Calculated properties

L11 PtCu (R-3m) by DFT-PBEsol → electronic DOS in a window of about ±0.2 eV centered on the Fermi energy 0.429 states/eV per atom, Fermi-surface average of v<sub>F</sub> 7.348 10⁵ m/s, direction-averaged ω<sub>p</sub> 7.037 eV, intraband plasma energy for polarisation parallel to the basal plane 7.876 eV, Drude plasma frequency for light polarized along c 4.948 eV, directionally averaged resistivity–mean free path product 8.205 10⁻¹⁶ Ω m²
orthorhombic Nb1 Pd1 W1 Zr1 (Immm, #71) by OFR2 → electronic DOS in a window of about ±0.2 eV centered on the Fermi energy 0.798 states/eV per atom
rock-salt GaTe (Fm-3m), +2.25% shear strain between [001] and [110] by HISS → electronic DOS in a window of about ±0.2 eV centered on the Fermi energy 0.372 states/eV per atom, Fermi-surface average of v<sub>F</sub> 12.01 10⁵ m/s, E<sub>strained</sub> − E<sub>unstrained</sub> -0.492 meV atom⁻¹, shear component of the stress tensor -0.035 GPa
trigonal Au1 Ni1 Pb2 (P-3m1, #164) by hybrid DFT (HSE06) → electronic DOS in a window of about ±0.2 eV centered on the Fermi energy 0.463 states/eV per atom, Fermi-surface average of v<sub>F</sub> 8.624 10⁵ m/s, G<sub>H</sub> 25.47 GPa, VRH-averaged elastic modulus E 68.67 GPa, C<sub>11</sub> 100.7 GPa, C<sub>12</sub> 50.18 GPa